First-principles data

HSE06 run on AlInGaAsP₂ (space group C222₁, no. 20) finished: maximum phonon frequency at Γ (simulation cell) = 428.1 cm⁻¹, energy relative to the composition-weighted average of In₂GaAsP₂ and Al₂GaAsP₂ in their I4̄m2 forms = 0.112 meV/atom
LDA run on Cs2SnPbSb2 (space group Pm) finished: maximum phonon frequency at Γ (simulation cell) = 160.9 cm⁻¹
HSE06 run on LiFeF4 (space group Cmmm), +1.6% uniaxial strain along [100] finished: maximum phonon frequency at Γ (simulation cell) = 538.4 cm⁻¹, highest spin magnetic moment among all atomic sites = 4.231 μ_B, E_strained − E_unstrained = 1.389 meV/atom, uniaxial stress (+ tensile, − compressive) = 2.459 GPa
vdW-DF3-opt1 run on cadmium(II) selenide (space group P3₂21, no. 154) finished: maximum phonon frequency at Γ (simulation cell) = 200.9 cm⁻¹
HSE06 run on SrZnCdF₆ (space group P312, no. 149) finished: maximum phonon frequency at Γ (simulation cell) = 421.4 cm⁻¹, energy relative to the composition-weighted average of SrZn₂F₆ and SrCd₂F₆ in their P3̄1m forms = 6.847 meV/atom
PBEsol run on TiSnTe₂Se₂ (space group C2, no. 5) finished: maximum phonon frequency at Γ (simulation cell) = 343.4 cm⁻¹
r2SCAN run on trizirconium tetranitride (space group C2/m, no. 12) finished: maximum phonon frequency at Γ (simulation cell) = 736.7 cm⁻¹
r2SCAN run on Ga2InNAs2 (space group Imm2) finished: maximum phonon frequency at Γ (simulation cell) = 595.4 cm⁻¹
LDA run on CdZn3Te2Se2 (space group Amm2) finished: maximum phonon frequency at Γ (simulation cell) = 202.5 cm⁻¹
PBEsol run on aluminium antimonate (space group Cmmm, no. 65) finished: maximum phonon frequency at Γ (simulation cell) = 782.4 cm⁻¹
PET-OMAD-S (machine-learned potential) run on TiAg (space group P4/mmm) finished: maximum phonon frequency at Γ (simulation cell) = 251.5 cm⁻¹
PBEsol run on Ca₂SnSe₃ (space group P3̄m1, no. 164) (remark: doubtful: it relaxed to a cell whose proportions differ from the given one's by over 8%) finished: maximum phonon frequency at Γ (simulation cell) = 245.6 cm⁻¹